Simulation summary

According to r²SCAN, Ta2FeCoPd4 [Cmmm, no. 65] has a density of states within about 0.2 eV of the Fermi energy of 0.609 states/eV per atom, a spin polarization ratio near the Fermi energy of -52.44 % and a largest atomic spin magnetic moment of 2.773 Bohr magnetons.
According to HSEsol, NbZr2C [Cmcm, no. 63] has a density of states within about 0.2 eV of the Fermi energy of 0.646 states/eV per atom.
At the optB88-vdW level, fluorite-type lutetium dihydride [Fm-3m, no. 225] (shear strain of +4.5% between the [001] and [110] directions) shows a density of states within about 0.2 eV of the Fermi energy of 0.198 states/eV per atom, a mean carrier speed at the Fermi energy of 7.024 10⁵ m/s, an energy difference ΔE with respect to the unstrained lattice of 5.161 meV/atom and a shearing stress (τ) of 3.560 GPa.
According to HSE12s, PdCu2Sn2 [P-6m2, no. 187] has a density of states within about 0.2 eV of the Fermi energy of 0.221 states/eV per atom.
According to OFR2, ScNbGe [P4/nmm, no. 129] has a density of states within about 0.2 eV of the Fermi energy of 0.993 states/eV per atom.
At the GGA-PBEsol level, Hf2PtAl3 [Cmmm, no. 65] shows a density of states within about 0.2 eV of the Fermi energy of 0.527 states/eV per atom, a Hill shear modulus of 76.20 GPa, a Young's modulus (Voigt–Reuss–Hill average) of 193.3 GPa, a Poisson's ratio (Voigt–Reuss–Hill average) of 0.268, a polycrystalline longitudinal sound velocity of 4.821 km s⁻¹ and a polycrystalline transverse sound velocity of 2.714 km s⁻¹.
At the vdW-DF3-opt2 level, Sc3SnO [Pm-3m, no. 221] shows a density of states within about 0.2 eV of the Fermi energy of 0.972 states/eV per atom, a Hill shear modulus of 35.88 GPa, a Young's modulus (Voigt–Reuss–Hill average) of 96.81 GPa, a C11 of 141.6 GPa, a C12 of 89.37 GPa and a C44 of 44.39 GPa.
According to optB88-vdW+SOC, CaPtFeSi2 [I-4m2, no. 119] has a density of states within about 0.2 eV of the Fermi energy of 0.414 states/eV per atom.
According to LAK, La2CCl [R-3m, no. 166] has a density of states within about 0.2 eV of the Fermi energy of 0.418 states/eV per atom and a mean carrier speed at the Fermi energy of 4.624 10⁵ m/s.
At the HSE12s level, MgRh5 [R32, no. 155] shows a density of states within about 0.2 eV of the Fermi energy of 0.932 states/eV per atom, a Hill shear modulus of 81.25 GPa, a Young's modulus (Voigt–Reuss–Hill average) of 218.1 GPa, a C11 of 371.3 GPa, a C12 of 162.3 GPa and a C13 of 151.3 GPa.
At the LDA level, Y4BNS2 [P2/m] shows a density of states within about 0.2 eV of the Fermi energy of 0.224 states/eV per atom.
According to HSE, GaO [F-43m] has a density of states within about 0.2 eV of the Fermi energy of 0.292 states/eV per atom and a mean carrier speed at the Fermi energy of 7.665 10⁵ m/s.
At the LDA level, Y4MoAl3 [I4/mmm, no. 139] (with the lattice vectors of Sc4MoAl3) shows a density of states within about 0.2 eV of the Fermi energy of 0.690 states/eV per atom.
According to BLYP, Ag2NiSn [P4/mmm, no. 123] has a density of states within about 0.2 eV of the Fermi energy of 0.591 states/eV per atom and a mean carrier speed at the Fermi energy of 5.840 10⁵ m/s.
At the HISS level, Ti2Rh2Co3Ni [Fmmm] (+1.2% uniaxial strain along [001]) shows a density of states within about 0.2 eV of the Fermi energy of 0.249 states/eV per atom, an energy difference ΔE with respect to the unstrained lattice of 1.430 meV/atom and a uniaxial stress (tension positive) of 3.268 GPa.
At the GGA-PBEsol level, Hf3Zn2In [P4/mmm, no. 123] ([001] axis strained uniaxially by +1%) shows a density of states within about 0.2 eV of the Fermi energy of 0.728 states/eV per atom, an energy difference ΔE with respect to the unstrained lattice of 0.470 meV/atom and a uniaxial stress (tension positive) of 1.094 GPa.